Task: estimate the LAK on r²SCAN geometries result for an In atom (bonded to 5 O; 3.20 Å from the defect) at an O vacancy holding two H (charge 0; as two H on metals; the missing O was bonded to 1 Ga and 3 Zn; nearest metals Zn at 1.7 Å, Zn at 1.9 Å, Zn at 2.5 Å, Ga at 3.1 Å and In at 3.4 Å) in InGaZnO$_4$ in the amorphous phase (remark: such values missed their lab check, which had only other elements; a learned potential made the glass).
Answer: indium-115 quadrupolar coupling C_Q -90 MHz